With r2SCAN+rVV10, we obtain for C12H12Na2O14Rb2 (space group P-1) an electron effective mass m* of 15.00 m_0. Calculations on SrPt2P (space group P6222) with r2SCAN meta-GGA yield an imaginary dielectric function ε_2 (interband only) at 3 eV of 11 and an imaginary dielectric function ε_2 (interband only) at 5 eV of 6.3. Calculations on Tl2MoSCl5 (space group I4mm) with HSE06 hybrid DFT yield a calculated energy gap of 1.84 eV. With r2SCAN+rVV10, we obtain for TlHg3As2Cl3 (space group Pbcm) an occupied As 4s band centre relative to the VBM of -10.84 eV, an As 4p orbital occupancy per atom of 3.8, an occupied As 4p band centre relative to the VBM of -2.81 eV, a Cl 3p orbital occupancy per atom of 5.6 and an occupied Cl 3p band centre relative to the VBM of -2.13 eV. With r2SCAN+U, we obtain for V2(PO4)(P2O7) (space group P-1) a μ_0M of 0.18 T. With r2SCAN+rVV10, we obtain for CuVO4 (space group Imma) an electron effective mass m* of 2.90 m_0. Calculations on BaCaGaGe (space group Amm2) with r2SCAN meta-GGA yield an imaginary dielectric function ε_2 (interband only) at 0.5 eV of 4.9, an imaginary dielectric function ε_2 (interband only) at 0.75 eV of 7.8, an imaginary dielectric function ε_2 (interband only) at 1 eV of 11, an imaginary dielectric function ε_2 (interband only) at 1.25 eV of 14, an imaginary dielectric function ε_2 (interband only) at 1.5 eV of 12 and an imaginary dielectric function ε_2 (interband only) at 2 eV of 17. Calculations on LaPt3Al2 (space group Cmcm) with r2SCAN meta-GGA yield a distance between the nearest platinum and aluminum atoms of 2.45 Å and a distance between the nearest lanthanum and platinum atoms of 2.99 Å. With r2SCAN meta-GGA, we obtain for Ni3Au2Al2 (space group R-3m) an absorption cross section per particle volume (C_abs/V) for a small sphere immersed in water, 400 to 700 nm of 23 μm²/μm³ and an absorption cross section per particle volume (C_abs/V) for a small sphere immersed in water, 700 to 1350 nm of 5.3 μm²/μm³. Calculations on NbCoNi (space group Cmcm) with r2SCAN meta-GGA yield a Nb 4d contribution to N(E_F) in states per eV per Nb atom of 0.48, a Co 3d contribution to N(E_F) in states per eV per Co atom of 0.36 and a Ni 3d contribution to N(E_F) in states per eV per Ni atom of 0.43. Calculations on Sc3Ru2RhSn3 (space group P-62m) with r2SCAN meta-GGA yield a lightness in the CIE L*a*b* color space of 74, a CIE 1976 a* coordinate of 2, a CIE b* of -4 and a C*_ab of 4. Calculations on Y4Fe4In (space group C2/m) with r2SCAN meta-GGA yield a total magnetic moment per atom of 0.00 μB/atom.